Computed values

At the HSE06 ΔSCF on r2SCAN geometries level, a pair made of Ge replacing Y and F replacing O in cubic yttrium sesquioxide in Ia-3, #206 (charge 0, on the Y site with 6 O at 2.28 Å, atom: Y with 5 O at 2.23 to 2.32 Å and 1 F at 2.25 Å, 2.2 Å from the defect) (remark: such values missed their lab check, which had only other elements) shows an Y 3d XPS chemical shift vs. the equivalent site in the defect-free crystal of 0.25 eV and an Y 3d core-level binding energy shift relative to the average over Y sites in the perfect crystal of 0.22 eV.